First-principles data

monoclinic As2Se3 (C2/m, No. 12) | G0W0@r2SCAN (with r2SCAN's spin-orbit coupling added) | calculated direct bandgap E_g,dir (G0W0 with SOC) 1.07 eV | calculated E_g,dir − E_g (G0W0+SOC) 0.02 eV
tetragonal GaTi8N4 (I4/m, No. 87) | r2SCAN meta-GGA | total magnetic moment per atom 0.00 μB/atom